DFT results

C16H22O14P4Pr2 (P-1) | r²SCAN+rVV10 | elastic tensor component C24 -1.0 GPa | elastic tensor component C25 -6.8 GPa | elastic tensor component C26 4.3 GPa | elastic tensor component C34 15.5 GPa | elastic tensor component C35 -5.4 GPa | elastic tensor component C36 -0.3 GPa